When tungsten replacing silicon (W_Si) in zinc-blende carborundum (net charge +2 per defect, number density 1 x 10^20/cm^3, scattering by free charge carriers excluded) is calculated with r2SCAN + T-matrix and Boltzmann transport (remark: this method missed its lab check on dopants that give free carriers; the defect's scattering is probably a little low), the κL at 200 K is 190 W m⁻¹ K⁻¹, the κL at 400 K is 133 W m⁻¹ K⁻¹ and the κL at 600 K is 103 W m⁻¹ K⁻¹.